DFT results

At the r2SCAN meta-GGA level, HfTaMo in Imma shows an absorptive part of the interband relative permittivity at 0.5 eV of 56, an absorptive part of the interband relative permittivity at 0.75 eV of 48, an absorptive part of the interband relative permittivity at 1 eV of 40, an absorptive part of the interband relative permittivity at 1.25 eV of 36, an absorptive part of the interband relative permittivity at 1.5 eV of 29 and an absorptive part of the interband relative permittivity at 2 eV of 32.
According to r2SCAN+rVV10, C<sub>16</sub>H<sub>11</sub>BrI<sub>2</sub>Te in P-1 has an avg. Bader charge (C) of -0.07 e, an avg. Bader charge (H) of 0.07 e, an avg. Bader charge (Te) of 1.14 e, an avg. Bader charge (I) of -0.38 e and an avg. Bader charge (Br) of -0.10 e.
At the r2SCAN meta-GGA level, AuNa<sub>2</sub>P in Cmcm shows a m<sub>h</sub>* along c of 0.38 m_0, a hole effective mass along [100] of 0.68 m_0 and an effective hole mass parallel to b of 1.4 m_0.
According to r2SCAN meta-GGA, CaAu<sub>2</sub>S<sub>4</sub>O<sub>16</sub> in C2/m has an energy separation between the two highest valence bands of 0.05 eV.